DFT results

CaCrF6 [No. 148] was studied in r2SCAN+rVV10, where its formation energy equals -3.35 eV per atom.

FePt2Ni6 [C2/m] was studied in GGA-PBEsol, where its formation energy equals -0.06 eV per atom.

FeCu4Ni4 [No. 139] was studied in r²SCAN (remark: doubtful: it includes the strain energy of another functional's geometry), where its formation energy equals 0.05 eV per atom.

Within OFR2, Hg2MgTe3 [No. 139] (remark: doubtful: it includes the strain energy of another functional's geometry) is found to have a formation energy of -0.32 eV per atom.

Within HSE06, Nb2Pd3Pt3 [No. 47] is found to have a formation energy of -0.71 eV per atom.

Within r²SCAN, Li2WF6 [P312] is found to have a formation energy of -2.73 eV per atom.

Within SevenNet-0 (machine-learned potential), Y3Ru4Sb [No. 166] is found to have a formation energy of -0.30 eV per atom.

Within MACE-MPA-0 (machine-learned potential), Ta2Zn [Fmmm] is found to have a formation energy of 0.02 eV per atom.

Within r²SCAN, PtZn [Pmmn] is found to have a formation energy of -0.48 eV per atom.

Within GGA-PBEsol, Cu2CoPbSe4 [No. 121] is found to have a formation energy of -0.15 eV per atom.

Ti4Si2SnPb [P2/m] was studied in MACE-MPA-0 (machine-learned potential), where its formation energy equals -0.25 eV per atom.

Within GGA-PBEsol, Pd8Al [No. 139] is found to have a formation energy of -0.31 eV per atom.

GaAl4Sb5 [No. 119] was studied in r²SCAN, where its formation energy equals -0.25 eV per atom.

Within r²SCAN, FeCoSe3 [Cmc21] (remark: doubtful: it includes the strain energy of another functional's geometry) is found to have a formation energy of -0.23 eV per atom.

Within GGA-PBEsol, LiVRuSi [F-43m] is found to have a formation energy of -0.52 eV per atom.

Within r²SCAN, RuCo3 [No. 187] (remark: doubtful) is found to have a formation energy of 0.14 eV per atom.

Within PET-OMat-S+D3(BJ) (machine-learned potential), Be2Hg6S5Se3 [No. 156] is found to have a formation energy of -0.28 eV per atom.

Li3YAs2 [No. 164] was studied in HSE06, where its formation energy equals -1.16 eV per atom.

PtPd2Ga [No. 69] was studied in PET-MAD-S 1.6 (machine-learned potential), where its formation energy equals -0.51 eV per atom.

VMoN2 [P-6m2] was studied in r²SCAN, where its formation energy equals -0.90 eV per atom.

GeSc2S2Te2 [No. 25] was studied in PET-OMat-S (machine-learned potential), where its formation energy equals -0.99 eV per atom.

Within BEEF-vdW, Pb7Si4C3 [No. 160] (remark: doubtful: it includes the strain energy of another functional's geometry) is found to have a formation energy of 0.74 eV per atom.

stannite-type Cu2CdSiTe4 was studied in HSE06, where its formation energy equals -0.31 eV per atom.

Within MACE-MPA-0 (machine-learned potential), V3SnGe5 [No. 5] is found to have a formation energy of -0.07 eV per atom.